LDA (VWN) predicts that SrSc₃Zn₂ [P4/mmm, tetragonal] has a density of states within about 0.2 eV of the Fermi energy of 1.448 states/eV per atom.